Computed values

| Formula | System | Method | Remark | Result |
|---|---|---|---|---|
| fluorinated (110) surface of rutile SnO2 bearing 9.3 F atoms per nm² | ligand transfer F* + Si(CH3)4 → CH3* + SiF(CH3)3, which hands CH3 to a top Sn atom (originally bonded to 5 O and 1 F), 1.29 nm² cell | HSE06-D3(BJ)//r2SCAN+rVV10 | r2SCAN+rVV10 missed its lab check on barriers; a higher saddle may lie on the way; a lower path may exist; sensitive to the slab's thickness; the product has a lower form | max_(i<j) (Ej − Ei) along the reaction path, including desorption 1.49 eV |
| hydroxylated (-111) surface of monoclinic ZrO2, bearing 4.5 bridging OH groups per square nanometre | reaction O-H* + SiH2(NEt2)2 → O-SiH2(NEt2)* + HNEt2 (first ligand exchange), 1.33 nm² cell | RPBE//r2SCAN+rVV10 | r2SCAN+rVV10 missed its lab check on barriers; a higher saddle may lie on the way; the path ends above the lowest product, and the step's own rise may be far lower | ΔE‡_overall, largest rise from any state to a subsequent one, desorption step included 1.05 eV |
| (001) surface of monoclinic HfO2, hydroxylated with 7.6 bridging OH per nm² | reaction O-H* + (O)2Zr(C5H5)(NMe2)* → (O)3Zr(C5H5)* + HNMe2 (later ligand exchange; following O-H* + ZrCp(NMe2)3 → O-Zr(C5H5)(NMe2)2* + HNMe2 and then O-H* + O-Zr(C5H5)(NMe2)2* → (O)2Zr(C5H5)(NMe2)* + HNMe2; the grafted Zr is bonded to three O of the surface), 1.06 nm² cell | RPBE//r2SCAN+rVV10 | r2SCAN+rVV10 missed its lab check on barriers; a higher saddle may lie on the way; the path ends above the lowest product, and the step's own rise may be far lower | effective activation barrier E_eff (maximum height of any state above any preceding state, desorption included) 0.51 eV |
| β-ZrF4(100) + 1 ZrF4 unit | ligand transfer F* + HBr → Br* + HF, which hands Br to the added Zr atom (originally bonded to 6 F), 1.54 nm² cell | RPBE//r2SCAN+rVV10 | r2SCAN+rVV10 missed its lab check on barriers; a more strongly bound state lies off this path | max_(i<j) (Ej − Ei) along the reaction path, including desorption 0.43 eV |
| out-diffusion of N at the tetragonal WSi2(112) surface with Si termination | the most weakly bound atom of an adsorbed layer of 9.7 N atoms/nm² (8 per cell), with the others left on the surface, from its most stable site up to 2.15 Å deep to that on the surface | RPBE on rescaled rev-vdW-DF2 geometries | not checked against measurements; the layer reconstructs the surface, and other reconstructions may be lower; the highest saddle may be that of a move along the surface | overall activation barrier Ea (not ZPE-corrected) 0.98 eV |
| outward fluorine transport at the (111)-oriented molybdenum surface | the most weakly bound atom of an adsorbed layer of 5.8 F atoms/nm² (3 per cell), with the others left on the surface, from its most stable site up to 2.15 Å deep to that on the surface | RPBE on rescaled rev-vdW-DF2 geometries | not checked against measurements; a lower route may have been missed | overall activation barrier Ea (not ZPE-corrected) 0.23 eV |
| (101)-oriented α-cristobalite SiO2 with 4.9 single surface silanol groups per square nanometer | etch step (*CH2)(*O)2SiF + HF(g) + NH3(g) → (*CH2)(*O)SiF2 + *OH + NH3(g) (HF breaking the Si-O back bond, with NH3 as the proton's relay; CH2 in place of one of the site's O neighbours), 1.63 nm² cell | HSE06-D3(BJ)//r2SCAN+rVV10 with a CCSD(T) cluster correction | r2SCAN+rVV10 missed its lab check on barriers; a better way to the gas may need less; a higher saddle may lie on the way; a proton is already shared or passed in the adsorbed state | ΔE_overall (maximum of later-state minus earlier-state energy, incl. desorption) 1.92 eV |
| inward diffusion of N at the Si/Ti-terminated Ti5Si3(0001) surface | 2.1 N atoms/nm², from its most stable site up to 2.15 Å deep to that 2.15 to 4.3 Å deep | r2SCAN+rVV10 on rescaled rev-vdW-DF2 geometries | not checked against measurements; the slab may have a lower magnetic state | overall activation barrier Ea (not ZPE-corrected) 3.59 eV |
| hydroxylated α-Al2O3(0001) with 15.3 bridging OH/nm² | reaction O-H* + O-Zr(NMe2)3* → (O)2Zr(NMe2)2* + HNMe2 (later ligand exchange; following O-H* + Zr(NMe2)4 → O-Zr(NMe2)3* + HNMe2; the grafted Zr is bonded to one O and two OH of the surface), 1.37 nm² cell | RPBE//r2SCAN+rVV10 | r2SCAN+rVV10 missed its lab check on barriers; the path ends above the lowest product, and the step's own rise may be far lower | ΔE‡_overall, largest rise from any state to a subsequent one, desorption step included 0.19 eV |
| GaN(0001) with Cl at three quarters of a monolayer relative to the top Ga layer | ligand transfer Cl* + HCOOH → HCOO* + HCl, which hands HCOO to a top Ga atom (originally bonded to 3 N and 2 Cl), 1.05 nm² cell | RPBE//r2SCAN+rVV10 | r2SCAN+rVV10 missed its lab check on barriers; a higher saddle may lie on the way; includes a rearrangement after desorption; the polar slab has an unscreened field | max_(i<j) (Ej − Ei) along the reaction path, including desorption 1.65 eV |
| N penetration into Ti(0001) | 1.9 N atoms/nm², from its most stable site on the surface to that up to 2.15 Å deep | RPBE on rescaled rev-vdW-DF2 geometries | the same calculation in rev-vdW-DF2 missed its lab check; magnetic, but relaxed without spin | overall activation barrier Ea (not ZPE-corrected) 0.71 eV |
| outward diffusion of H at the stepped Rh(211) surface | 1.4 H atoms/nm², from its most stable site up to 2.15 Å deep to that on the surface | BEEF-vdW on rescaled rev-vdW-DF2 geometries | the same calculation in rev-vdW-DF2 missed its lab check | overall activation barrier Ea (not ZPE-corrected) 0.07 eV |
| fluorinated bixbyite Y2O3(111), with 9.3 F per nm² | etch step *YF3 + *O + HF(g) + H2O(g) → *YF3-F + *O-H + H2O(g) (HF splitting its H-F bond over YF3 and O, with H2O as the proton's relay), 1.94 nm² cell | r2SCAN+rVV10 | not checked against measurements; a better way to the gas may need less; the surface has many forms, and lower ones may exist | ΔE_overall (maximum of later-state minus earlier-state energy, incl. desorption) 1.31 eV |
| W(110) with 0.9 F per nm² on its terrace | etch step *WF5 + *F → WF6(g) (the W is an adatom, and takes F from the terrace), 1.13 nm² cell | r2SCAN+rVV10 | not checked against measurements; a higher saddle may lie on the way; the initial surface has a lower form; the path was followed in a higher electronic state; the saddle may be that of another motion | max_(i<j) (Ej − Ei) along the reaction path, including desorption 3.69 eV |
| otherwise hydrogen-terminated Si(001) 2x1 surface | reaction B2H6(g) → BH3* + BH3(g) (dissociative adsorption; one BH3 stays on the Si atom) at the two atoms of one dimer (bare Si and bare Ge), 2.36 nm² cell | RPBE//r2SCAN+rVV10 | r2SCAN+rVV10 missed its lab check on barriers; a lower path may exist; no saddle was found; the path ends above the lowest product, and the step's own rise may be far lower | ΔE‡_overall, largest rise from any state to a subsequent one, desorption step included 1.09 eV |
| inward diffusive transport of C at the mixed Ni–Si termination of NiSi(010) | axes b < a < c, 1.7 C atoms/nm², from its most stable site on the surface to that up to 2.15 Å deep | r2SCAN+rVV10 on rescaled rev-vdW-DF2 geometries | not checked against measurements; the saddle leads to a state with a displaced host atom | overall activation barrier Ea (not ZPE-corrected) 1.47 eV |